[r2SCAN+rVV10] free-standing (-111) slab of monoclinic (P21/c) HfO2 with 5 cation layers, each surface carrying 1 added NH3 per 44 Å² (remark: not checked against measurements): ECN of cation layer 1 from each surface, averaged over the two sides = 6.2, ECN of cation layer 2 from each surface, averaged over the two sides = 6.8, ECN of cation layer 3 from each surface, averaged over the two sides = 6.8